Q: What does PET-OMat-S (machine-learned potential) give for Rh3NiZn4 in P4/mmm?
A: The bulk modulus is 162 GPa.

Q: What does PBEsol+DMFT give for RhBiS2 in R-3m?
A: The largest lasting moment of a d shell in the paramagnet is 0.028 μB and the largest instantaneous moment of a d shell is 1.168 μB.

Task: estimate the HSE06 result for a (100) thin film of SnCo$_{2}$Zr$_{2}$ (about 11 Å thick (on the ordered crystal's own axes)).
Answer: work function 3.26 eV

Q: What does r²SCAN give for substitutional Mg on the Li site in CdLiRb$_{2}$F$_{6}$ in Fm$\bar{3}$m, #225 (1 in 4)?
A: The substitution energy is -5.70 eV.

Q: What does r²SCAN give for PtMo$_{3}$Se$_{3}$STe$_{4}$ in Cm, #8?
A: The formation energy is -0.46 eV/atom.

Task: estimate the r²SCAN+D3(BJ)-ATM result for substitutional Au on the Ge site (6-fold site) in orthorhombic CaGe$_{2}$O$_{5}$ (1 in 8).
Answer: net spin moment of the cell 1 μB and largest spin moment on one atom 0.367 μB

Q: What does PBEsol give for the (001) surface of Ga$_{5}$CoIr$_{6}$ in Immm, #71 (19.1 Å film)?
A: The work function is 5.12 eV.

Q: What does HSE06 give for Cu substituting for Si in Ba3Ga4Si2 in C2/m (1 in 6)?
A: The density of states within about 0.4 eV of the Fermi level is 0.405 states/eV per atom.

Task: estimate the PBEsol result for a neutral missing La atom in Al$_{2}$LaSi$_{2}$ in P$\bar{3}$m1, #164 (45-atom cell).
Answer: density of states within about 0.4 eV of the Fermi level 0.306 states/eV per atom

Task: estimate the r²SCAN result for the (110) surface of Cu$_{4}$Au$_{5}$Mg in P4/mmm, #123 (9.0 Å film).
Answer: mean distance to the nearest neighbour 2.644 Å, distance between the film's outermost nuclei 7.034 Å and shortest distance between two atoms 2.606 Å

Task: estimate the PBEsol result for Pt3Al in I4/mcm.
Answer: density of states within about 0.4 eV of the Fermi level 0.518 states/eV per atom

Q: What does HSE06 give for Ge substituting for Sb in Ca2Sb2O7 in Fd-3m (1 in 8) (remark: doubtful: it includes the strain energy of another functional's geometry)?
A: The substitution energy is 0.83 eV.

Q: What does rMS-RPBEl give for substitutional P on the Sn site (next to 3 Ge and 1 Si) in ordered Sn$_{0.125}$Ge$_{0.4375}$Si$_{0.4375}$ in Pm, #6 (1 in 4) (remark: doubtful: it includes the strain energy of another functional's geometry)?
A: The substitution energy is 0.16 eV.

Task: estimate the PBEsol result for Nb$_{4}$CdCaO$_{12}$ in C2/m, #12.
Answer: formation energy -2.68 eV/atom

Q: What does LDA give for the (100) surface of AlCuNi$_{2}$ in I$\bar{4}$m2, #119 (7.1 Å film) (remark: doubtful: it includes the strain energy of another functional's geometry)?
A: The surface energy is 2.42 J/m2.

Q: What does HSE06 give for the (100) surface of Cs2UO4 in I4/mmm (4.4 Å film)?
A: The ionization energy is 4.51 eV.

Task: estimate the r²SCAN+D3(BJ) result for substitutional K on the Ag site in Hg$_{2}$AgBSe$_{4}$ in I$\bar{4}$, #82 (1 in 4).
Answer: calculated gap between filled and empty levels 0.109 eV

Q: What does PET-OMat-S (machine-learned potential) give for a neutral missing C atom (next to 6 Ti) in CrTi$_{3}$C$_{4}$ in R$\bar{3}$m, #166 (32-atom cell, from the pure elements)?
A: The formation energy is 0.65 eV.

Q: What does PBEsol give for the (11-20) surface of Co2AgAl in P3m1 (4.0 Å film)?
A: The density of states within about 0.2 eV of the Fermi level is 0.969 states/eV per atom, the spin polarisation near the Fermi level is -40.29 % and the largest spin moment on one atom is 1.893 μB.

Task: estimate the HSE06 result for the (100) surface of AgMgRbTe$_{2}$ in I$\bar{4}$m2, #119 (6.7 Å film).
Answer: electron affinity 2.84 eV

Q: What does LDA give for substitutional W on the Nb site in NbRb$_{2}$SeCl$_{5}$ in I4mm, #107 (1 in 4)?
A: The net spin moment of the cell is 1 μB and the largest spin moment on one atom is 0.796 μB.

Task: estimate the HISS result for the (100) surface of IrSbS in Pca2$_{1}$, #29 (9.0 Å film).
Answer: calculated smallest direct gap 1.114 eV

Q: What does BLYP give for a neutral native O interstitial in dilithium carbonate (Li$_{2}$CO$_{3}$) in P6$_{3}$/mcm, #193 (36-atom cell, from the pure elements) (remark: doubtful: it includes the strain energy of another functional's geometry)?
A: The formation energy is 3.28 eV.

Q: What does r²SCAN give for fergusonite dysprosium orthoniobate?
A: The net magnetic moment is 0.83 μB/atom.